Simulation summary

## diamond cubic Si, W_Si center, charge -1, spin 1/2, about D2d symmetry, nucleus: Si with 4 Si at 2.35 to 2.36 Å, 4.52 Å from the atom with the most spin, mean of 8 alike
PBEsol on HSE06 geometries results
local spin population from Voronoi analysis: 0.002 electrons

## beta-Ga2O3 [C2/m], Zn on Ga's site next to interstitial Li, charge +1, spin 1/2, on the Ga site with 4 O at a mean 1.84 Å, about C1 symmetry
r²SCAN on HSE06 geometries results
spin population summed over all Ga atoms: -0.02 electrons
spin population summed over all Li atoms: 0.00 electrons
spin population summed over all O atoms: 1.02 electrons
spin population summed over all Zn atoms: 0.01 electrons

## β-ZrF4(100), reaction Zr(tfac)2* + F* + Htfac(g) → Zr(tfac)3* + HF(g) (tfac = trifluoroacetylacetonate) at a top Zr atom (originally bonded to 6 F), 1.54 nm² cell
HSE06-D3(BJ)//r²SCAN+rVV10 results
remark: not checked against measurements; a state may be metastable; crowded by its periodic images
reaction energy of ligand uptake: 0.29 eV

## cubic O3Y2 [Ia-3], (Hf_Y–Si_Y) defect complex, charge -2, C1 symmetry, further mode above the host's phonon bands: the highest of 2, largest on an O with 1 Hf, 2 Y and 1 O as neighbours
DFT (r2SCAN) results
harmonic frequency: 743 cm-1

## layered hexagonal (held flat) AlN with Be on 12.5% of the cation sites and Sn on 12.5% of the cation sites, stress-free, one quasi-random Al36Be6Sn6N48 cell
r²SCAN+rVV10 results
remark: not checked against measurements
ΔE relative to wurtzite: 275.2 meV per formula unit

## interstitial H near the a-Al2O3/a-SiO2 interface, 3.6 Å into the amorphous SiO2 from interface 1, bonded to 1 O at charge +1, bonded to 1 Si at charge -1
TASK results
remark: one site in one model; shallow levels aren't counted; its depth differs with its charge
stable charge state at the a-Al2O3 VBM: 1 e
stable charge state at the CBM of amorphous Al2O3: -1 e

## cassiterite (O2Sn), N_O center, net spin 1 μB at charge +4 and 2 μB at charge +3, in a metastable form at charge +4
DD-r²SCAN results
remark: it has rearranged away from the named sites; the same atoms are lower as another defect; one charge is never the lowest (negative U); an unsure charge correction
mass-weighted structural difference ΔQ = (Σ mi ΔR_i²)^½ between charge states +4 and +3: 6.38 amu^½ Å
largest shift in atomic position between the relaxed +4 and +3 charge states: 0.63 Å

## reaction MoO2(acac)2* → MoO2(CH3C(O)CHC(CH2)O)(acac)* + H* on Mo(321) precovered with 5.4 CH3 per nm², 1.67 nm² cell, acac: acetylacetonate
optB88-vdW//rev-vdW-DF2 results
remark: the same calculation in rev-vdW-DF2 missed its lab check on clean surfaces' barriers; a stray imaginary mode, so a lower structure may lie near; the layer rearranges into a higher form than its reference, and a lower one may exist; the search may have missed a lower arrangement of the layer
ETS relative to the gas-phase reactant: -4.13 eV

## α-quartz GeO2, (Y_Ge–Y_Ge) defect complex, charge -1, spin 1/2, about C1 symmetry, nucleus: Y with 7 O at 2.09 to 3.01 Å, part of the defect, 4.74 Å from the atom with the most spin
r²SCAN on HSE06 geometries results
remark: this charge is never the stable one; the isotropic part lacks core polarization
⁸⁹Y isotropic hyperfine coupling constant: -2.17 MHz
axial component b of the ⁸⁹Y hyperfine tensor (where A∥ = a + 2b): -0.53 MHz

## SiH3CH3 adsorbed on a silicon-terminated Mo3Si(110) slab precovered with 7.4 bromine atoms per nm², 1.35 nm² cell
r²SCAN+rVV10//rev-vdW-DF2 results
remark: a rough estimate, and no saddle
ΔE_pen of the molecule through the layer, relative to the free gas-phase molecule: 0.74 eV

## Mg at the Σ19 (331)[1-10] symmetric tilt grain boundary in fcc Cu, substituting on the most compressed Cu site, one solute atom per 1.11 nm²
DFT (r2SCAN) results
remark: this method missed its lab check
ΔE_seg (bulk Cu substitutional reference, negative = exothermic segregation): 0.18 eV

## alpha-CaF2, (Na_Ca–O_F) defect complex, charge +2, atom: Na with 5 F at 2.12 to 2.56 Å and 1 O at 2.27 Å, part of the defect
DFT (r2SCAN) results
remark: HSE06 may give another structure
ground-state Bader charge of Na: 0.88 e